Simulation summary

Crystal & Symmetry & Case & Theory & Result \\
\hline
PdTi$_2$V & P4/mmm & - & r²SCAN & density 6.84 g/cm³; energy above competing phases 0 meV/atom; cohesive energy 4.88 eV/atom; states at Fermi level 0.84 per eV per atom \\
Ag2ZnGeTe4 & I-4 & - & r²SCAN & density 5.88 g/cm³; energy above competing phases -11 meV/atom; cohesive energy 2.74 eV/atom \\
Ag$_4$La$_3$Sn$_4$ & Immm & no spin & r²SCAN & bulk modulus 72 GPa \\
CrB-type RuTh & - & - & the RPA on the volume (on r²SCAN's orbitals) & volume by the RPA 22.51 Å³ per atom \\